Relaxed structures from a DFT study of interstitial O at the Si core of the basal 90° Shockley partial in SiC (P63mc)

They can include metastable forms and reference structures, such as a clean host or a free molecule. Learned potentials proposed many of the starting structures, and made any amorphous part.

The defect in the dipole's cell (C448OSi448, charge -1, net moment 1 μB), relaxed in r2SCAN:
897
Lattice="19.5304 -20.1947 -1.4829 17.7455 20.1947 1.5496 0 0 12.3107" pbc="T T T"
C 7.016 -2.983 -0.084
Si 5.34 -2.255 -0.103
C 19.118 -17.97 -0.028
Si 20.912 -17.344 -0.031
C 15.695 -15.427 -0.007
C 20.991 -15.449 -0.008
Si 17.466 -14.804 -0.004
Si 22.782 -14.824 -0.002
C 17.502 -12.909 0.016
C 22.818 -12.918 0.023
Si 15.736 -12.282 0.018
Si 21.044 -12.284 0.022
Si 26.391 -12.307 0.046
C 10.427 -10.426 0.025
C 15.736 -10.401 0.035
C 21.053 -10.389 0.04
Si 13.961 -9.787 0.035
Si 19.272 -9.76 0.041
Si 24.621 -9.74 0.049
C 8.648 -7.958 0.005
Si 10.42 -7.364 0.038
C 31.822 -5.316 0.034
Si 6.938 -4.857 -0.033
Si 28.183 -4.558 0.043
C 33.754 -2.813 0.002
C 28.173 -2.585 0.019
Si 31.982 -2.15 -0.005
C 26.401 -10.39 0.052
C 13.939 -7.906 0.052
C 19.248 -7.864 0.06
C 24.617 -7.824 0.062
C 29.976 -7.82 0.055
Si 15.694 -7.263 0.061
Si 21.021 -7.228 0.064
Si 26.401 -7.166 0.064
C 10.412 -5.514 0.062
C 15.64 -5.379 0.084
C 20.962 -5.339 0.083
C 26.385 -5.248 0.076
Si 12.138 -4.824 0.084
Si 17.387 -4.729 0.087
Si 22.733 -4.689 0.088
C 12.082 -2.938 0.131
C 17.267 -2.837 0.109
C 22.602 -2.8 0.113
Si 15.474 -2.22 0.121
Si 20.776 -2.184 0.11
Si 26.202 -2.056 0.113
C 15.239 -0.335 0.148
C 20.525 -0.304 0.132
Si 18.737 0.322 0.124
Si 10.32 -2.41 0.155
C 25.753 -0.222 0.239
Si 13.417 0.278 0.196
Si 23.99 0.365 0.162
C 9.896 -0.576 0.451
C 8.311 -0.56 1.1
C 4.447 -2.878 1.448
Si 7.893 -2.394 1.441
C 2.947 -0.319 1.413
C 29.652 -0.191 1.387
Si 4.769 0.293 1.365
C 4.946 2.185 1.43
Si 6.782 2.77 1.439
Si 18.257 -17.334 1.513
C 23.663 -15.468 1.532
C 18.336 -15.441 1.532
Si 14.834 -14.783 1.536
Si 20.116 -14.811 1.534
Si 7.768 -7.357 1.538
C 7.782 -5.5 1.521
C 31.013 -2.758 1.544
Si 2.724 -2.215 1.452
Si 34.686 -2.186 1.534
Si 29.216 -2.032 1.528
C 34.91 -0.293 1.504
Si 36.705 0.332 1.508
Si 31.426 0.379 1.471
C 31.597 2.271 1.516
Si 33.367 2.877 1.524
Si 28.162 3 1.538
C 6.823 4.679 1.494
C 28.177 4.858 1.55
Si 29.946 5.437 1.549
Si 10.43 10.446 1.546
C 15.804 12.309 1.533
C 21.102 12.281 1.534
Si 17.588 12.931 1.529
Si 22.874 12.883 1.535
Si 12.246 12.979 1.532
C 17.653 14.823 1.508
C 22.913 14.76 1.511
Si 14.108 15.486 1.509
Si 19.442 15.45 1.502
C 19.568 17.347 1.472
Si 17.825 17.995 1.475
C 14.859 -12.898 1.554
C 20.155 -12.912 1.557
C 25.491 -12.94 1.577
Si 13.09 -12.282 1.556
Si 18.385 -12.284 1.558
Si 23.715 -12.29 1.568
C 13.087 -10.413 1.57
C 18.389 -10.395 1.576
C 23.727 -10.384 1.583
Si 11.311 -9.817 1.568
Si 16.612 -9.769 1.578
Si 21.943 -9.751 1.583
Si 27.293 -9.738 1.594
C 11.3 -7.953 1.578
C 16.586 -7.879 1.597
C 21.927 -7.848 1.6
C 27.298 -7.811 1.6
Si 13.052 -7.305 1.593
Si 18.349 -7.244 1.602
Si 23.707 -7.203 1.604
Si 29.082 -7.158 1.592
C 13.017 -5.43 1.619
C 18.289 -5.357 1.622
C 23.662 -5.308 1.621
C 29.097 -5.227 1.583
Si 9.543 -4.922 1.602
Si 14.749 -4.756 1.628
Si 20.048 -4.714 1.626
Si 30.931 -4.653 1.57
Si 25.444 -4.635 1.623
C 19.919 -2.823 1.646
Si 18.113 -2.202 1.649
C 10.506 2.085 1.648
C 15.922 2.202 1.646
C 21.23 2.231 1.634
C 26.423 2.384 1.62
Si 12.297 2.771 1.646
Si 17.685 2.839 1.634
Si 22.975 2.874 1.63
C 12.233 4.674 1.603
C 17.604 4.728 1.607
C 22.911 4.76 1.603
Si 8.628 5.292 1.561
Si 14.015 5.334 1.601
Si 19.37 5.366 1.602
Si 24.66 5.421 1.592
C 8.637 7.224 1.555
C 13.989 7.242 1.578
C 19.334 7.259 1.58
C 24.639 7.294 1.576
C 29.953 7.311 1.564
Si 12.203 7.869 1.57
Si 17.555 7.88 1.577
Si 22.867 7.89 1.577
Si 28.178 7.908 1.566
C 12.207 9.781 1.552
C 17.55 9.771 1.557
C 22.856 9.763 1.561
Si 15.776 10.409 1.552
Si 21.089 10.394 1.555
Si 26.397 10.371 1.566
C 9.559 -3.091 1.665
C 14.646 -2.863 1.658
C 25.339 -2.744 1.651
Si 12.864 -2.263 1.68
Si 23.472 -2.15 1.651
C 17.89 -0.317 1.663
C 23.167 -0.279 1.691
Si 16.087 0.308 1.678
Si 21.383 0.337 1.664
C 12.569 -0.379 1.762
Si 26.628 0.518 1.783
Si 10.701 0.185 1.891
Si 7.496 0.206 2.747
C 5.628 -0.361 2.876
Si 28.82 0.531 2.906
C 19.122 -17.969 3.047
Si 20.914 -17.344 3.045
Si 6.938 -4.857 3.045
C 7.016 -2.983 2.993
Si 5.34 -2.255 2.975
C 32.28 -0.265 3.007
Si 2.09 0.321 2.96
Si 34.064 0.346 3.038
C 7.688 2.106 2.968
C 2.254 2.214 2.984
Si 4.064 2.828 2.978
Si 5.934 5.337 3.035
C 14.985 14.84 3.05
C 20.296 14.805 3.046
Si 22.076 15.419 3.041
Si 16.787 15.465 3.044
C 16.912 17.361 3.019
C 15.697 -15.426 3.071
C 20.993 -15.449 3.069
Si 17.468 -14.803 3.074
Si 22.782 -14.823 3.075
C 17.502 -12.909 3.094
C 22.819 -12.918 3.101
Si 15.737 -12.281 3.096
Si 21.045 -12.284 3.1
Si 26.391 -12.307 3.124
C 10.427 -10.426 3.104
C 15.736 -10.401 3.113
C 21.053 -10.389 3.118
C 26.401 -10.39 3.13
Si 13.961 -9.787 3.113
Si 19.272 -9.76 3.119
Si 24.621 -9.74 3.127
C 8.648 -7.959 3.083
C 13.939 -7.907 3.13
C 19.249 -7.864 3.137
C 24.617 -7.824 3.14
C 29.975 -7.817 3.132
Si 10.42 -7.364 3.116
Si 15.694 -7.263 3.138
Si 21.021 -7.229 3.142
Si 26.402 -7.165 3.142
C 10.412 -5.514 3.139
C 31.821 -5.315 3.111
Si 28.184 -4.556 3.121
C 33.756 -2.813 3.079
C 28.175 -2.588 3.096
Si 31.985 -2.146 3.07
C 34.222 2.238 3.059
C 29.013 2.394 3.058
Si 9.543 2.695 3.139
Si 30.768 2.932 3.06
C 9.527 4.629 3.118
C 14.928 4.712 3.146
C 20.264 4.739 3.143
C 25.54 4.823 3.131
C 30.816 4.811 3.083
Si 11.318 5.301 3.133
Si 16.702 5.355 3.141
Si 22.022 5.38 3.137
Si 27.298 5.452 3.097
C 11.309 7.224 3.111
C 16.667 7.253 3.119
C 21.99 7.267 3.118
C 27.292 7.317 3.104
Si 9.531 7.872 3.095
Si 14.882 7.875 3.114
Si 20.216 7.883 3.116
Si 25.518 7.903 3.112
C 9.538 9.794 3.085
C 14.882 9.773 3.094
C 20.206 9.767 3.097
C 25.51 9.766 3.105
Si 13.105 10.42 3.088
Si 18.438 10.403 3.092
Si 23.738 10.38 3.098
C 13.13 12.33 3.073
C 18.461 12.298 3.071
C 23.741 12.255 3.079
Si 14.924 12.946 3.068
Si 20.237 12.916 3.069
C 15.64 -5.379 3.162
C 20.963 -5.339 3.16
C 26.385 -5.247 3.153
Si 12.138 -4.824 3.162
Si 17.387 -4.73 3.165
Si 22.734 -4.689 3.164
C 12.082 -2.938 3.209
C 17.267 -2.838 3.187
C 22.605 -2.8 3.186
Si 10.32 -2.41 3.233
Si 15.473 -2.221 3.199
Si 20.779 -2.186 3.184
Si 26.213 -2.056 3.187
C 15.238 -0.335 3.226
C 20.537 -0.305 3.197
Si 18.743 0.322 3.195
Si 24.022 0.364 3.225
C 13.235 2.171 3.197
C 18.587 2.216 3.175
C 23.852 2.259 3.171
Si 15.008 2.819 3.18
Si 20.34 2.852 3.167
Si 25.566 2.953 3.157
C 25.801 -0.219 3.3
Si 13.417 0.278 3.274
C 9.896 -0.576 3.529
C 8.311 -0.56 4.178
C 29.693 -0.193 4.445
Si 4.768 0.293 4.443
C 4.446 -2.878 4.526
Si 7.893 -2.394 4.519
Si 2.724 -2.215 4.53
C 2.945 -0.319 4.491
Si 31.457 0.379 4.536
C 4.946 2.185 4.508
Si 6.782 2.77 4.516
C 19.569 17.347 4.548
C 18.033 19.89 4.525
Si 18.263 -17.332 4.589
C 23.663 -15.468 4.61
C 18.339 -15.439 4.609
Si 14.835 -14.783 4.613
Si 20.118 -14.81 4.612
C 14.858 -12.899 4.632
C 20.156 -12.911 4.634
Si 13.089 -12.284 4.634
Si 18.386 -12.283 4.636
Si 23.715 -12.289 4.646
C 13.087 -10.415 4.649
Si 11.312 -9.817 4.646
Si 7.768 -7.357 4.616
C 7.782 -5.5 4.599
Si 30.935 -4.653 4.649
C 31.02 -2.757 4.622
Si 34.691 -2.186 4.609
Si 29.227 -2.03 4.599
C 34.927 -0.294 4.571
Si 36.713 0.332 4.581
C 31.603 2.272 4.592
Si 33.372 2.879 4.6
Si 28.166 3.004 4.611
C 6.823 4.679 4.572
C 28.178 4.859 4.629
Si 8.628 5.292 4.639
Si 29.947 5.438 4.625
C 8.637 7.224 4.633
C 29.953 7.311 4.642
Si 12.202 7.869 4.647
Si 28.178 7.908 4.645
C 12.206 9.782 4.629
C 17.55 9.771 4.634
C 22.855 9.763 4.639
Si 10.43 10.447 4.623
Si 15.777 10.408 4.629
Si 21.089 10.394 4.633
Si 26.397 10.371 4.643
C 15.804 12.309 4.61
C 21.102 12.281 4.612
Si 17.588 12.931 4.606
Si 22.874 12.883 4.613
Si 12.246 12.98 4.609
C 17.653 14.822 4.585
C 22.913 14.76 4.589
Si 14.108 15.486 4.586
Si 19.443 15.45 4.58
Si 17.826 17.994 4.551
C 25.491 -12.94 4.655
C 18.389 -10.394 4.654
C 23.727 -10.384 4.661
Si 16.613 -9.768 4.656
Si 21.943 -9.75 4.661
Si 27.293 -9.737 4.672
C 11.301 -7.953 4.655
C 16.586 -7.878 4.674
C 21.928 -7.848 4.678
C 27.298 -7.809 4.678
Si 13.052 -7.305 4.671
Si 18.35 -7.244 4.679
Si 23.708 -7.202 4.682
Si 29.083 -7.156 4.671
C 13.017 -5.43 4.697
C 18.29 -5.357 4.7
C 23.663 -5.305 4.699
C 29.099 -5.223 4.662
Si 9.543 -4.922 4.679
Si 14.749 -4.756 4.705
Si 20.049 -4.713 4.703
Si 25.446 -4.634 4.7
C 9.559 -3.091 4.743
C 14.645 -2.863 4.736
C 19.921 -2.822 4.722
C 25.342 -2.74 4.725
Si 18.114 -2.202 4.726
Si 23.473 -2.151 4.724
C 17.895 -0.317 4.737
C 23.163 -0.28 4.745
Si 21.381 0.338 4.73
C 10.506 2.085 4.726
C 15.924 2.202 4.723
C 21.227 2.231 4.708
C 26.428 2.383 4.7
Si 12.297 2.771 4.724
Si 17.687 2.838 4.71
Si 22.969 2.877 4.7
C 12.233 4.674 4.681
C 17.605 4.728 4.684
C 22.909 4.762 4.678
Si 14.015 5.334 4.679
Si 19.371 5.366 4.678
Si 24.658 5.424 4.665
C 13.989 7.242 4.655
C 19.334 7.259 4.657
C 24.638 7.296 4.653
Si 17.555 7.88 4.654
Si 22.866 7.89 4.654
Si 12.864 -2.263 4.757
C 12.569 -0.379 4.84
Si 16.089 0.308 4.754
Si 26.65 0.525 4.871
Si 10.701 0.185 4.969
Si 7.496 0.206 5.825
Si 28.884 0.518 5.945
C 5.627 -0.361 5.954
Si 2.088 0.321 6.04
C 7.688 2.106 6.046
C 19.121 -17.969 6.127
Si 20.913 -17.344 6.124
C 15.702 -15.422 6.148
C 20.992 -15.449 6.147
Si 6.938 -4.857 6.123
C 7.016 -2.983 6.071
Si 5.34 -2.255 6.053
Si 31.998 -2.147 6.145
C 32.332 -0.268 6.061
Si 34.093 0.346 6.105
C 2.254 2.214 6.062
C 34.232 2.24 6.134
C 29.013 2.379 6.134
Si 4.064 2.828 6.056
Si 30.775 2.93 6.137
Si 5.934 5.337 6.112
C 13.131 12.329 6.15
C 18.46 12.298 6.149
Si 14.924 12.945 6.145
Si 20.237 12.916 6.146
C 14.986 14.839 6.126
C 20.295 14.805 6.124
Si 22.076 15.419 6.119
Si 16.788 15.464 6.121
C 16.916 17.36 6.096
Si 17.471 -14.8 6.151
Si 22.782 -14.823 6.153
C 17.504 -12.907 6.171
C 22.819 -12.917 6.179
Si 15.737 -12.281 6.173
Si 21.045 -12.283 6.178
Si 26.391 -12.307 6.202
C 10.427 -10.426 6.181
C 15.736 -10.401 6.191
C 21.054 -10.388 6.196
C 26.401 -10.389 6.207
Si 13.961 -9.787 6.191
Si 19.273 -9.759 6.197
Si 24.621 -9.739 6.204
C 8.648 -7.959 6.161
C 13.939 -7.907 6.208
C 19.249 -7.863 6.215
C 24.618 -7.822 6.218
C 29.976 -7.819 6.209
Si 10.42 -7.364 6.194
Si 15.694 -7.263 6.216
Si 21.022 -7.227 6.219
Si 26.403 -7.162 6.22
C 10.412 -5.514 6.217
C 15.64 -5.379 6.239
C 20.964 -5.337 6.238
C 31.825 -5.318 6.187
C 26.388 -5.242 6.232
Si 12.138 -4.824 6.24
Si 17.388 -4.729 6.243
Si 22.735 -4.686 6.242
Si 28.188 -4.55 6.202
C 33.764 -2.817 6.155
C 28.18 -2.57 6.176
C 23.838 2.265 6.245
Si 9.543 2.695 6.216
Si 20.339 2.852 6.244
Si 25.552 2.964 6.224
C 9.527 4.63 6.196
C 14.928 4.712 6.224
C 20.264 4.739 6.22
C 25.534 4.827 6.206
C 30.815 4.808 6.16
Si 11.318 5.301 6.21
Si 16.702 5.355 6.218
Si 22.021 5.381 6.214
Si 27.296 5.446 6.175
C 11.309 7.224 6.188
C 16.667 7.253 6.196
C 21.99 7.267 6.195
C 27.292 7.312 6.184
Si 9.531 7.873 6.173
Si 14.882 7.875 6.191
Si 20.216 7.882 6.193
Si 25.517 7.901 6.19
C 9.538 9.795 6.162
C 14.882 9.773 6.171
C 20.206 9.766 6.175
C 25.511 9.765 6.183
Si 13.105 10.42 6.166
Si 18.438 10.403 6.169
Si 23.738 10.38 6.175
C 23.741 12.254 6.157
C 12.082 -2.938 6.286
C 17.267 -2.837 6.264
C 22.607 -2.794 6.263
Si 10.32 -2.41 6.311
Si 15.474 -2.221 6.276
Si 20.78 -2.184 6.261
Si 26.205 -2.055 6.266
C 15.24 -0.335 6.303
C 20.54 -0.302 6.271
C 25.742 -0.212 6.347
Si 18.744 0.323 6.271
Si 23.971 0.371 6.28
C 13.236 2.171 6.275
C 18.586 2.216 6.252
Si 15.009 2.819 6.257
Si 13.418 0.278 6.351
C 9.896 -0.576 6.607
C 8.311 -0.56 7.256
C 29.815 -0.191 7.48
Si 4.768 0.293 7.521
C 4.446 -2.878 7.604
Si 7.893 -2.394 7.597
Si 2.723 -2.215 7.608
C 2.945 -0.318 7.57
Si 31.534 0.386 7.584
C 4.946 2.185 7.586
Si 6.782 2.77 7.594
C 6.823 4.68 7.65
C 19.568 17.347 7.627
Si 17.826 17.995 7.629
C 18.029 19.891 7.606
Si 18.26 -17.332 7.67
C 23.663 -15.468 7.688
C 18.338 -15.44 7.687
Si 14.837 -14.783 7.69
Si 20.117 -14.81 7.69
C 14.857 -12.899 7.709
C 20.155 -12.911 7.712
C 25.491 -12.94 7.733
Si 13.088 -12.285 7.71
Si 18.386 -12.283 7.714
Si 23.715 -12.289 7.723
C 13.086 -10.416 7.725
C 18.389 -10.394 7.732
C 23.727 -10.384 7.739
Si 11.312 -9.817 7.723
Si 16.613 -9.768 7.733
Si 21.944 -9.75 7.739
Si 27.293 -9.736 7.75
C 11.301 -7.953 7.733
Si 7.768 -7.357 7.693
Si 13.052 -7.305 7.748
Si 29.084 -7.157 7.747
C 7.782 -5.5 7.676
C 29.102 -5.226 7.739
Si 30.939 -4.657 7.725
C 31.031 -2.767 7.696
Si 34.69 -2.186 7.689
Si 29.246 -2.021 7.68
C 34.915 -0.292 7.661
Si 36.708 0.333 7.665
C 31.623 2.279 7.666
Si 33.386 2.886 7.676
Si 28.156 2.968 7.687
C 28.169 4.831 7.707
Si 8.628 5.292 7.716
Si 24.655 5.423 7.745
Si 29.941 5.429 7.702
C 8.637 7.225 7.711
C 13.989 7.242 7.733
C 19.334 7.258 7.735
C 24.638 7.295 7.732
C 29.949 7.304 7.719
Si 12.203 7.869 7.725
Si 17.555 7.88 7.732
Si 22.865 7.889 7.732
Si 28.176 7.907 7.722
C 12.207 9.782 7.707
C 17.55 9.771 7.712
C 22.855 9.763 7.716
Si 10.43 10.447 7.7
Si 15.777 10.408 7.707
Si 21.089 10.394 7.71
Si 26.397 10.371 7.721
C 15.804 12.309 7.688
C 21.102 12.281 7.689
Si 17.588 12.931 7.684
Si 22.874 12.882 7.69
Si 12.247 12.979 7.686
C 17.653 14.822 7.664
C 22.912 14.76 7.667
Si 14.111 15.484 7.663
Si 19.442 15.45 7.657
C 16.586 -7.878 7.752
C 21.928 -7.846 7.755
C 27.299 -7.809 7.756
Si 18.35 -7.243 7.757
Si 23.708 -7.2 7.76
C 13.017 -5.43 7.774
C 18.29 -5.356 7.777
C 23.664 -5.302 7.776
Si 9.543 -4.922 7.757
Si 14.749 -4.756 7.783
Si 20.049 -4.711 7.781
Si 25.447 -4.63 7.78
C 9.559 -3.091 7.821
C 14.646 -2.862 7.814
C 19.921 -2.82 7.799
C 25.339 -2.732 7.806
Si 12.864 -2.263 7.835
Si 18.115 -2.201 7.803
Si 23.469 -2.144 7.806
C 17.896 -0.316 7.814
C 23.159 -0.269 7.835
Si 16.09 0.308 7.831
Si 21.374 0.34 7.813
C 10.506 2.085 7.803
C 15.924 2.202 7.801
C 21.222 2.232 7.787
C 26.393 2.374 7.775
Si 12.298 2.771 7.801
Si 17.686 2.838 7.788
Si 22.962 2.879 7.783
C 12.233 4.675 7.758
C 17.605 4.728 7.761
C 22.907 4.763 7.757
Si 14.016 5.334 7.757
Si 19.371 5.365 7.756
C 12.57 -0.379 7.917
Si 26.296 0.541 7.939
Si 10.702 0.185 8.046
O 27.716 -0.003 8.41
Si 7.496 0.206 8.903
C 5.627 -0.361 9.031
Si 29.104 0.528 9.032
C 7.016 -2.983 9.149
Si 5.34 -2.255 9.13
Si 2.087 0.321 9.118
C 7.688 2.106 9.123
C 2.253 2.214 9.141
Si 4.064 2.828 9.134
C 19.119 -17.969 9.206
Si 20.912 -17.344 9.202
C 15.696 -15.426 9.226
C 20.992 -15.449 9.225
Si 17.468 -14.803 9.229
Si 22.782 -14.823 9.231
C 17.502 -12.909 9.249
C 8.648 -7.959 9.238
Si 6.938 -4.857 9.2
C 33.759 -2.814 9.235
Si 31.99 -2.149 9.224
C 32.287 -0.262 9.174
Si 34.071 0.347 9.201
C 34.226 2.24 9.216
C 29.026 2.363 9.211
Si 30.787 2.938 9.212
C 30.816 4.808 9.236
Si 5.934 5.337 9.19
C 9.538 9.795 9.239
C 14.882 9.773 9.249
Si 13.105 10.42 9.243
Si 18.438 10.403 9.247
C 13.131 12.329 9.228
C 18.46 12.298 9.227
C 23.741 12.254 9.234
Si 14.924 12.945 9.224
Si 20.237 12.916 9.224
C 14.986 14.839 9.206
C 20.295 14.805 9.201
Si 22.075 15.419 9.197
Si 16.788 15.464 9.199
C 16.914 17.361 9.175
C 22.818 -12.918 9.256
Si 15.736 -12.282 9.251
Si 21.044 -12.284 9.255
Si 26.391 -12.307 9.279
C 10.427 -10.427 9.258
C 15.736 -10.401 9.268
C 21.053 -10.388 9.273
C 26.401 -10.39 9.285
Si 13.961 -9.787 9.268
Si 19.273 -9.759 9.275
Si 24.621 -9.739 9.282
C 13.939 -7.907 9.285
C 19.249 -7.863 9.293
C 24.617 -7.823 9.296
C 29.976 -7.819 9.287
Si 10.42 -7.364 9.271
Si 15.694 -7.263 9.294
Si 21.021 -7.227 9.297
Si 26.402 -7.163 9.297
C 10.412 -5.514 9.294
C 15.64 -5.379 9.317
C 20.964 -5.336 9.316
C 31.824 -5.319 9.267
C 26.386 -5.245 9.31
Si 12.138 -4.824 9.317
Si 17.388 -4.729 9.32
Si 22.734 -4.685 9.32
Si 28.19 -4.557 9.28
C 17.268 -2.836 9.341
C 22.604 -2.793 9.342
C 28.182 -2.604 9.255
Si 20.777 -2.182 9.34
C 18.584 2.217 9.331
C 23.824 2.269 9.333
Si 9.543 2.695 9.294
Si 15.009 2.819 9.335
Si 20.337 2.853 9.325
Si 25.544 2.96 9.325
C 9.527 4.63 9.273
C 14.928 4.712 9.301
C 20.263 4.739 9.3
C 25.532 4.824 9.287
Si 11.318 5.301 9.288
Si 16.703 5.355 9.296
Si 22.021 5.381 9.294
Si 27.294 5.443 9.252
C 11.309 7.224 9.266
C 16.667 7.253 9.274
C 21.99 7.267 9.274
C 27.291 7.31 9.258
Si 9.531 7.873 9.25
Si 14.882 7.875 9.269
Si 20.216 7.882 9.271
Si 25.517 7.901 9.267
C 20.206 9.766 9.252
C 25.51 9.764 9.261
Si 23.738 10.379 9.253
C 12.082 -2.938 9.364
Si 10.32 -2.41 9.388
Si 15.474 -2.22 9.354
Si 26.196 -2.042 9.353
C 15.24 -0.335 9.38
C 20.534 -0.3 9.354
Si 13.418 0.278 9.429
Si 18.741 0.323 9.351
Si 23.921 0.374 9.426
C 13.236 2.171 9.352
C 25.648 -0.21 9.509
C 9.896 -0.576 9.684
C 8.311 -0.56 10.333
C 2.945 -0.319 10.647
C 29.677 -0.194 10.636
Si 4.768 0.293 10.599
Si 18.256 -17.334 10.747
C 4.446 -2.878 10.681
Si 7.893 -2.394 10.674
Si 2.724 -2.215 10.686
C 34.91 -0.292 10.743
Si 36.704 0.333 10.744
Si 31.458 0.38 10.717
C 4.946 2.185 10.664
Si 6.782 2.77 10.672
C 6.823 4.679 10.728
C 17.653 14.823 10.742
C 22.912 14.76 10.744
Si 14.11 15.485 10.741
Si 19.442 15.45 10.735
C 19.568 17.347 10.705
Si 17.825 17.995 10.708
C 18.028 19.891 10.686
C 23.663 -15.468 10.765
C 18.336 -15.441 10.765
Si 14.833 -14.785 10.769
Si 20.116 -14.811 10.768
C 14.857 -12.9 10.787
C 20.155 -12.912 10.79
C 25.491 -12.94 10.81
Si 13.089 -12.283 10.789
Si 18.385 -12.284 10.791
Si 23.715 -12.289 10.801
C 13.087 -10.414 10.803
C 18.389 -10.395 10.809
C 23.727 -10.384 10.816
Si 11.312 -9.817 10.8
Si 16.612 -9.768 10.811
Si 21.943 -9.75 10.816
Si 27.293 -9.737 10.827
C 11.301 -7.953 10.81
C 16.586 -7.878 10.829
C 21.927 -7.848 10.833
C 27.298 -7.811 10.833
Si 7.768 -7.357 10.771
Si 13.052 -7.305 10.826
Si 18.35 -7.243 10.835
Si 23.707 -7.202 10.837
Si 29.083 -7.16 10.827
C 7.782 -5.5 10.754
C 29.1 -5.232 10.819
Si 9.543 -4.922 10.835
Si 30.934 -4.656 10.803
C 31.018 -2.76 10.775
Si 34.686 -2.186 10.769
Si 29.22 -2.046 10.757
C 31.604 2.272 10.751
Si 33.374 2.879 10.758
Si 28.165 2.985 10.771
C 12.233 4.674 10.836
C 17.604 4.728 10.84
C 22.906 4.764 10.838
C 28.177 4.845 10.778
Si 8.628 5.292 10.794
Si 14.016 5.334 10.834
Si 19.37 5.366 10.835
Si 24.655 5.423 10.827
Si 29.945 5.434 10.781
C 8.637 7.224 10.788
C 13.989 7.242 10.811
C 19.334 7.259 10.813
C 24.638 7.295 10.81
C 29.952 7.307 10.797
Si 12.203 7.869 10.803
Si 17.555 7.88 10.81
Si 22.865 7.89 10.81
Si 28.177 7.906 10.799
C 12.207 9.781 10.785
C 17.55 9.771 10.79
C 22.855 9.763 10.794
Si 10.43 10.447 10.778
Si 15.776 10.408 10.785
Si 21.089 10.394 10.788
Si 26.397 10.371 10.799
C 15.804 12.309 10.766
C 21.102 12.281 10.767
Si 17.588 12.931 10.762
Si 22.874 12.882 10.768
Si 12.246 12.978 10.765
C 13.017 -5.43 10.852
C 18.29 -5.356 10.855
C 23.661 -5.305 10.854
Si 14.749 -4.756 10.86
Si 20.049 -4.712 10.859
Si 25.444 -4.634 10.856
C 9.559 -3.091 10.898
C 14.646 -2.862 10.891
C 19.921 -2.82 10.878
C 25.332 -2.741 10.886
Si 12.864 -2.263 10.912
Si 18.114 -2.201 10.882
Si 23.462 -2.147 10.889
C 17.894 -0.316 10.894
C 23.117 -0.28 10.946
Si 16.089 0.308 10.91
Si 21.356 0.338 10.908
C 10.506 2.085 10.881
C 15.923 2.202 10.879
C 21.219 2.233 10.87
C 26.42 2.379 10.852
Si 12.298 2.771 10.879
Si 17.686 2.838 10.867
Si 22.961 2.88 10.87
C 12.57 -0.379 10.995
Si 10.702 0.185 11.124
Si 26.559 0.515 11.058
Si 7.496 0.206 11.98
C 5.628 -0.361 12.108
Si 28.789 0.524 12.137
Si 2.088 0.321 12.195
C 7.688 2.106 12.201
C 2.253 2.214 12.218
Si 4.064 2.828 12.211
C 32.274 -0.266 12.257
Si 34.061 0.346 12.279
C 34.221 2.238 12.295
C 29.007 2.381 12.292
Si 30.765 2.927 12.295
C 30.813 4.806 12.315
Si 5.934 5.337 12.268
Si 27.298 5.447 12.328
C 11.31 7.224 12.343
C 27.293 7.313 12.335
Si 9.531 7.872 12.328
Si 14.882 7.875 12.347
Si 20.216 7.883 12.349
Si 25.518 7.902 12.345
C 9.538 9.794 12.317
C 14.882 9.773 12.327
C 20.206 9.767 12.33
C 25.511 9.765 12.339
Si 13.105 10.42 12.322
Si 18.438 10.403 12.325
Si 23.738 10.38 12.331
C 13.131 12.329 12.306
C 18.46 12.298 12.304
C 23.741 12.254 12.312
Si 14.924 12.945 12.302
Si 20.237 12.916 12.302
C 14.985 14.84 12.284
C 20.295 14.805 12.279
Si 22.075 15.419 12.275
Si 16.787 15.465 12.277
C 16.912 17.361 12.253
C 13.236 2.171 12.43
C 18.584 2.216 12.411
C 23.846 2.261 12.404
Si 9.543 2.695 12.372
Si 15.008 2.819 12.413
Si 20.337 2.853 12.405
Si 25.561 2.955 12.395
C 9.527 4.63 12.351
C 14.928 4.712 12.379
C 20.263 4.74 12.379
C 25.538 4.823 12.363
Si 11.318 5.301 12.365
Si 16.702 5.355 12.374
Si 22.021 5.381 12.374
C 16.667 7.253 12.352
C 21.99 7.268 12.352
C 18.028 19.891 13.762
